Simulation summary

When the recoil ejection of Hf from the surface of m-HfO₂(001), bare and reconstructed, then with O replaced by 2 F at 2.8 per nm² (kick along the outward normal to the Hf atom, which has 4 Hf-O and 2 Hf-F bonds to the surface and lies 1.21 Å below the highest atom, 1.06 nm² cell at 0 K, one trajectory after a recoil of 17.24 eV, the departing fragment being the kicked atoms with any ligands that hung on them, less any that have broken away) is calculated with r2SCAN molecular dynamics, the rise of the departing fragment at 13.74 fs is 0.58 angstrom, the rise of the departing fragment at 25.52 fs is 1.02 angstrom, the rise of the departing fragment at 41.54 fs is 1.55 angstrom, the rise of the departing fragment at 58.96 fs is 2.04 angstrom, the rise of the departing fragment at 79.94 fs is 2.51 angstrom and the rise of the departing fragment at 109.33 fs is 3.02 angstrom.